binary-encounter-Bethe (BEB) theory on G0W0 levels//ωB97X-D3(BJ) run on gaseous SiMe3(OCH2CF3), name: trimethyl(2,2,2-trifluoroethoxy)silane (remark: not checked against measurements) finished: electron energy at the peak of the ionization cross section = 86 eV
binary-encounter-Bethe (BEB) theory on G0W0 levels//ωB97X-D3(BJ) run on gaseous SiMe3(OMe), name: methoxytrimethylsilane (remark: not checked against measurements) finished: electron energy at the peak of the ionization cross section = 74 eV
binary-encounter-Bethe (BEB) theory on G0W0 levels//ωB97X-D3(BJ) run on gaseous GaMe2(OPh), name: dimethyl(phenoxo)gallium (remark: not checked against measurements) finished: electron energy at the peak of the ionization cross section = 74 eV
binary-encounter-Bethe (BEB) theory on G0W0 levels//ωB97X-D3(BJ) run on gaseous Si(OMe)3(dmae), name: (2-dimethylaminoethoxy)trimethoxysilane (remark: not checked against measurements) finished: electron energy at the peak of the ionization cross section = 80 eV
binary-encounter-Bethe (BEB) theory on G0W0 levels//ωB97X-D3(BJ) run on gaseous BeMe, name: methylberyllium (remark: not checked against measurements) finished: electron energy at the peak of the ionization cross section = 60 eV
binary-encounter-Bethe (BEB) theory on Hartree-Fock orbitals with an ωB97M-V threshold run on gaseous PH(NEtMe)2, name: bis(ethylmethylamino)phosphine (remark: not checked against measurements) finished: electron energy at the peak of the ionization cross section = 74 eV
binary-encounter-Bethe (BEB) theory on G0W0 levels//ωB97X-D3(BJ) run on gaseous SnBrI, name: bromoiodotin (remark: not checked against measurements) finished: electron energy at the peak of the ionization cross section = 52 eV
binary-encounter-Bethe (BEB) theory on G0W0 levels//ωB97X-D3(BJ) run on gaseous SiClI2, name: chlorodiiodosilyl radical (remark: not checked against measurements) finished: electron energy at the peak of the ionization cross section = 56 eV